First-principles data

compound & symmetry & system & functional & mean distance to the nearest neighbour [Å] & distance between the film's outermost nuclei [Å] & shortest distance between two atoms [Å] \\
\hline
Y5Au4Al(110) surface & No. 123 & 5.0-Å-thick slab & r²SCAN & 2.925 & 2.711 & 2.901 \\
PtGeTe(010) surface & No. 29 & 6.3-Å-thick slab & r²SCAN & 2.533 & 4.606 & 2.474 \\
USb & Pm-3m & (110) surface, 13.0 Å film & GGA-PBEsol & 3.126 & 10.81 & 3.049 \\
BaPtTe(11-20) surface & No. 194 & 4.6-Å-thick slab & r²SCAN & 2.817 & 3.348 & 2.624 \\